First-principles data

[DFT-r2SCAN] CrBAsO [Pmc21]: density of states at the Fermi energy = 0.13 per eV per atom
[DFT-r2SCAN] Zr2Ag2Al [Cmmm]: density of states at the Fermi energy = 0.53 per eV per atom
[DFT-r2SCAN] Ce2UOs3 [R-3m]: density of states at the Fermi energy = 1.03 per eV per atom
[DFT-r2SCAN] V3PtN [Pmmm]: density of states at the Fermi energy = 0.49 per eV per atom
[DFT-r2SCAN] Remeika phase Ca3Rh4Sn13: density of states at the Fermi energy = 0.48 per eV per atom
[DFT-r2SCAN] YHf4N6 [Cmcm]: density of states at the Fermi energy = 0.095 per eV per atom
[DFT-r2SCAN] ZrTi5Zn6 [Immm]: density of states at the Fermi energy = 0.27 per eV per atom
[r²SCAN+rVV10] BaAg3Te3 [P63/m]: density of states at the Fermi energy = 0.60 per eV per atom
[DFT-r2SCAN] TiMoSn [I4/mmm]: density of states at the Fermi energy = 0.85 per eV per atom
[DFT-r2SCAN] AuInGa3 [P21/m]: density of states at the Fermi energy = 0.35 per eV per atom
[DFT-r2SCAN] Pt7SnP2 [I4/mmm]: density of states at the Fermi energy = 0.22 per eV per atom
[DFT-r2SCAN] Sc5Si3 [I4/mcm]: density of states at the Fermi energy = 0.74 per eV per atom
[DFT-r2SCAN] CaAg2Ga5 [Immm]: density of states at the Fermi energy = 0.25 per eV per atom
[DFT-r2SCAN] YMg4Rh [Pmma]: density of states at the Fermi energy = 0.59 per eV per atom
[DFT-r2SCAN] YMo2SiC [Cmcm]: density of states at the Fermi energy = 0.44 per eV per atom
[DFT-r2SCAN] La5Cu6O4S7 [Imma]: density of states at the Fermi energy = 0.23 per eV per atom
[DFT-r2SCAN] ScNbZn6 [P4/mmm]: density of states at the Fermi energy = 0.49 per eV per atom
[DFT-r2SCAN] MnCo2AuN [P4/mmm]: density of states at the Fermi energy = 0.47 per eV per atom
[DFT-r2SCAN] La2IrPd [Amm2]: density of states at the Fermi energy = 0.53 per eV per atom
[DFT-r2SCAN] Zr2Re [P42/mnm]: density of states at the Fermi energy = 0.92 per eV per atom
[DFT-r2SCAN] Y2ZrGe2 [P4/mbm]: density of states at the Fermi energy = 0.62 per eV per atom
[DFT-r2SCAN] AuAs4 [P21/c]: density of states at the Fermi energy = 0.27 per eV per atom
[DFT-r2SCAN] LaZr2Zn9 [R-3m]: density of states at the Fermi energy = 0.42 per eV per atom
[DFT-r2SCAN] AgAu2Bi [P4/mmm]: density of states at the Fermi energy = 0.30 per eV per atom